We ran rev-vdW-DF2 on RuH2(PF3) adsorbed at the Ru/Si-terminated (110) face of CsCl-type RuSi and found that its nearest surface Si distance from adsorbate Ru is 2.22 Å, its shortest adsorbate-surface Ru-Ru bond length is 2.67 Å, its nearest surface Ru distance from adsorbate H is 1.83 Å, its intramolecular Ru–P bond length of the adsorbed species is 2.19 Å, its intramolecular F–P bond length of the adsorbed species is 1.58 Å and its longest Ru-H bond length in the adsorbate is 1.78 Å.